AlBr3 [C2/m, #12], sheet, 1 layer / r2SCAN+rVV10 / electron affinity χ 2.71 eV